Computed values

formula; space group; system; functional; result
orthorhombic ZrHfCSi; Pmn2_1, no. 31; -; PBEsol; "density of states within about 0.2 eV of the Fermi energy 0.475 states/eV per atom; arithmetic mean of the Voigt and Reuss shear moduli 47.04 GPa; Young's modulus E in the Hill approximation 116.0 GPa; ν (Hill average) 0.233; v_L (polycrystal) 4.040 km s⁻¹; polycrystalline transverse sound velocity 2.382 km s⁻¹"
Ti2NP; P63/mmc; -; LDA; density of states within about 0.2 eV of the Fermi energy 0.259 states/eV per atom
trigonal Mg2Ba3; P-3m1, no. 164; -; PBEsol; "density of states within about 0.2 eV of the Fermi energy 1.344 states/eV per atom; unscreened plasma energy averaged over polarisation directions 2.709 eV; Drude plasma frequency for light polarized in the basal plane 2.779 eV; ω_p ∥ c 2.562 eV; orientationally averaged ρλ figure of merit 22.59 10⁻¹⁶ Ω m²; in-plane ρ_0 × λ (⊥ c) 21.75 10⁻¹⁶ Ω m²"
orthorhombic Cu2WNbTa2; Cmmm, no. 65; fixed Ta2NbWRu2 cell; HSE06; density of states within about 0.2 eV of the Fermi energy 0.451 states/eV per atom
ThCr2Si2-type Ni2LaAs2; -; (001) in-plane biaxial strain of -0.75%; SCAN; density of states within about 0.2 eV of the Fermi energy 0.526 states/eV per atom
MgYPdCu; F-43m; -; M06-SX; "density of states within about 0.2 eV of the Fermi energy 0.525 states/eV per atom; avg. Fermi velocity v_F 7.904 10⁵ m/s"
CaPtGa; P63/mmc; -; vdW-DF2; density of states within about 0.2 eV of the Fermi energy 0.662 states/eV per atom
MgScHf2N; P4/mmm; -; HSE06; density of states within about 0.2 eV of the Fermi energy 0.376 states/eV per atom
rhombohedral Ni3C; -; (0001) in-plane biaxial strain of +2.4%; HSE06; "density of states within about 0.2 eV of the Fermi energy 0.346 states/eV per atom; total energy per atom referenced to zero strain 8.576 meV/atom; avg. in-plane stress (+ = tension) 6.031 GPa"
tetragonal TiRu2CN2; I4/mmm, no. 139; fixed Hf2TiCN2 cell; PBEsol; "density of states within about 0.2 eV of the Fermi energy 1.077 states/eV per atom; degree of spin polarisation around E_F -20.40 %; maximum site-projected spin moment 0.691 μB"
cubic AlNiRuMn; F-43m, no. 216; +2.25% strain along [001], no Poisson relaxation; r2SCAN+rVV10; "density of states within about 0.2 eV of the Fermi energy 0.406 states/eV per atom; avg. Fermi velocity v_F 2.017 10⁵ m/s; degree of spin polarisation around E_F 74.08 %; maximum site-projected spin moment 3.513 μB; total energy per atom referenced to zero strain 5.617 meV/atom; uniaxial tensile stress (negative in compression) 6.087 GPa"
tetragonal PdMoNb; P4/nmm, no. 129; (001) in-plane biaxial strain of -1%; r²SCAN; "density of states within about 0.2 eV of the Fermi energy 0.617 states/eV per atom; total energy per atom referenced to zero strain 3.182 meV/atom; avg. in-plane stress (+ = tension) -3.307 GPa"
orthorhombic PdV2; Fmmm, no. 69; -; r²SCAN; "density of states within about 0.2 eV of the Fermi energy 0.984 states/eV per atom; avg. Fermi velocity v_F 3.263 10⁵ m/s; unscreened plasma energy averaged over polarisation directions 5.144 eV; orientationally averaged ρλ figure of merit 7.445 10⁻¹⁶ Ω m²; energy difference ΔE with respect to the P4/nmm phase 37.99 meV/atom"
rhombohedral TlAgSe2; R-3m, no. 166; (11-20) in-plane biaxial strain of -1.2%; mBEEF; "density of states within about 0.2 eV of the Fermi energy 0.612 states/eV per atom; avg. Fermi velocity v_F 4.950 10⁵ m/s; total energy per atom referenced to zero strain 1.682 meV/atom; avg. in-plane stress (+ = tension) -0.958 GPa"
cubic In6Zr; Fm-3m, no. 225; -; WC; density of states within about 0.2 eV of the Fermi energy 0.512 states/eV per atom
hexagonal AuTi4C2S; P-6m2, no. 187; -; HSE06; density of states within about 0.2 eV of the Fermi energy 0.463 states/eV per atom